Calculated properties

When cobalt nickel beryllium germanide (Co3Ni2BeGe3) (space group P63/mcm) is calculated with r2SCAN, the density is 8.62 g/cm³, the energy above competing phases is 139 meV/atom, the cohesive energy is 4.39 eV/atom and the states at Fermi level is 0.39 per eV per atom.
When Cu2(HCO3)(NO3)3 (space group P21) is calculated with r2SCAN+U+rVV10, the density is 2.78 g/cm³ and the energy above competing phases is 22 meV/atom.
When Zr3B2CS2 (space group P3m1) is calculated with r2SCAN, the density is 4.99 g/cm³, the energy above competing phases is 209 meV/atom, the cohesive energy is 6.53 eV/atom and the states at Fermi level is 0.17 per eV per atom.
We ran r2SCAN on MnGa2 intermetallic (space group P-1) and found that its shear modulus is 26 GPa and its Young's modulus is 71 GPa.
We ran r2SCAN on NaNbO3 (space group R3c) and found that its formation energy is -2.76 eV/atom. Measurements on NaNbO3 (rhombic, Pbcm) find a formation enthalpy of -1325 kJ/mol, or -2.747 eV/atom (298 K).
We ran r2SCAN+rVV10 on Ti2ReTl intermetallic (space group P4/nmm) and found that its net magnetic moment is 0.00 μB/atom.
We ran r2SCAN on Ni4Pt5 intermetallic (space group C2/m) and found that its shear modulus is 80 GPa and its Young's modulus is 216 GPa.
We ran r2SCAN on beryllium aluminum oxide (Be2Al6O11) (space group C2/c) and found that its formation energy is -3.16 eV/atom.